First-principles data

According to HSE06, interstitial Al in amorphous SrTiO3 (mean over sites) (remark: this method missed its lab check; a learned potential made the glass; only 1 of 6 sites gave a value) has an E_t − E_V, vertical transition +3 → +2 of 4.14 eV, an E_c − E_vert(+3→+2) of 0.86 eV, an E_t − E_V, vertical transition +1 → +2 of 1.56 eV and an E_c − E_vert(+1→+2) of 3.07 eV.